Simulation summary

According to r²SCAN, DyPt4In (F-43m) has a field gradient Vzz (Dy) of 0.00 ×10²¹ V/m² and a field gradient Vzz (In) of 0.00 ×10²¹ V/m².